r2SCAN run on orthorhombic MgNb2O4 (space group Pnnm) finished: shear modulus = 123 GPa, Young's modulus = 301 GPa
PBE run on tetragonal BO4Sb (space group I41/amd) finished: shear modulus = 111 GPa, Young's modulus = 280 GPa
r2SCAN run on monoclinic KO5TaTe (space group C2/m) finished: shear modulus = 26.4 GPa, Young's modulus = 62 GPa
PBE run on cubic B3C3La (space group Pm-3n) finished: shear modulus = 209.7 GPa, Young's modulus = 491 GPa
PBE run on rhombohedral HoS2Zr (space group R-3m) finished: shear modulus = 50 GPa, Young's modulus = 132 GPa
r²SCAN+rVV10 run on orthorhombic Al2PbS4 (space group Cccm) finished: shear modulus = 26 GPa, Young's modulus = 65 GPa
r²SCAN+rVV10 run on tetragonal BaFeO6Si2 (space group I4/mmm) finished: shear modulus = 31 GPa, Young's modulus = 82 GPa
r²SCAN+rVV10 run on monoclinic Hg3Se4Tl2 (space group P2/c) finished: shear modulus = 11.1 GPa, Young's modulus = 30 GPa
r2SCAN run on orthorhombic B3Mo2W2 (space group Imm2) finished: shear modulus = 200.9 GPa, Young's modulus = 499 GPa
PBE run on hexagonal Ni3SmZn2 (space group P6/mmm) finished: shear modulus = 59 GPa, Young's modulus = 151 GPa
r2SCAN run on TaB (space group Cmcm) finished: shear modulus = 228 GPa, Young's modulus = 547 GPa
r²SCAN+U run on schafarzikite-type zinc antimonite, treated as non-magnetic finished: shear modulus = 18.2 GPa, Young's modulus = 49.2 GPa
r2SCAN run on WRe2B (space group Cmcm) finished: shear modulus = 192.5 GPa, Young's modulus = 494 GPa
PBE run on rhombohedral yttrium sulfide fluoride (space group R-3m) finished: shear modulus = 34 GPa, Young's modulus = 88 GPa
PBE run on rhombohedral Nb3O6Ti (space group R-3) finished: shear modulus = 73 GPa, Young's modulus = 189 GPa
PBE run on hexagonal AlC3Mo2Ti2 (space group P63/mmc) finished: shear modulus = 150 GPa, Young's modulus = 369 GPa [experimental value: Young's modulus 374.15 GPa (polycrystal, hot-pressed, 99% dense)]